Simulation summary

| formula | space group | case | functional | remark | mean electron mass [m_e] |
|---|---|---|---|---|---|
| GaAl3N4 | C2/m | +2% biaxial strain in the (001) plane | GLLB-SC | - | 0.29 |
| KAuO2 | Cmcm | +2% uniaxial strain along [001] | PBE+D3 | doubtful: the k-points may have missed a band edge, or a crossing of bands | 1.20 |
| litharge (PbO) | - | - | LDA (VWN) | - | 0.31 |
| ordered Sc0.5In0.5N | R-3m | - | GGA-PBE | - | 0.72 |